Simulation summary

AuCrTe2 in P-3m1 by PET-OMat-S (machine-learned potential) -> volume per atom 23.7 A^3/atom
HfSe₂, sheet by r2SCAN+rVV10 -> E_vac − E_CBM 4.96 eV
ScCu₂GaO₄ in P312, no. 149 by DFT-LDA -> harmonic average of the effective mass of holes over crystal directions 2.719 m_e
TaNbC in P3m1, no. 156 by GGA-PBEsol (remark: doubtful) -> ⟨vF⟩ 3.071 10⁵ m/s
TaZrCu in I4mm by MACE-MPA-0 (machine-learned potential) -> volume per atom 17.6 A^3/atom
In₆GaAlN₈ in Pm, no. 6, 3 GPa by GGA-PBE -> unit-cell parameter a 5.978 Å, b-axis lattice constant 3.451 Å, c lattice constant 11.27 Å, crystal density 6.413 g/cm³, average distance from each atom to its closest neighbor 2.064 Å, minimum first-shell coordination distance d_min of Ga 1.932 Å
Mg₂PdZn in P4/mmm, no. 123, +0.5% [001] uniaxial strain by revPBE -> D(E) averaged from about 0.2 eV below to about 0.2 eV above EF 0.312 states/eV per atom, strain energy 0.092 meV per atom, uniaxial stress (tension positive) 0.344 GPa
Cs2PbF6 in Fm-3m by GGA-PBE -> crystal density 4.564 g/cm³, average distance from each atom to its closest neighbor 2.387 Å, unit-cell parameter a 9.489 Å, ⟨d⟩ from the Pb site to its 6 NNs 2.108 Å
ZrTiH₄ in C2/m, no. 12, -3% (001) biaxial strain by GGA-PBEsol -> DOS at the Fermi level 0.282 states/eV per atom, strain energy 6.769 meV per atom, ⟨σ∥⟩ (tension positive) -4.445 GPa
Ni₃Ag₃GaBi in Pmm2, no. 25, 10 GPa by GGA-PBEsol -> D(E) averaged from about 0.2 eV below to about 0.2 eV above EF 0.570 states/eV per atom
MnHgPI in P3m1, no. 156 by r²SCAN (remark: doubtful) -> D(E) averaged from about 0.2 eV below to about 0.2 eV above EF 0.225 states/eV per atom, DOS spin polarization near EF 100 %
TaSe₂ in P6₃/mmc, no. 194, 2 GPa by PBE+D3(BJ) -> ρ0 × λ (∥ c) 41.76 10⁻¹⁶ Ω m²